DFT results

1. CaPdSi [P21/c]: r2SCAN compression modulus 68 GPa
2. wolframite indium orthotantalate, +2.25% shear strain between [100] and [010]: MACE-MPA-0 (machine-learned potential) energy difference ΔE with respect to the unstrained lattice 1.019 meV per atom, shear component of the stress tensor 1.168 GPa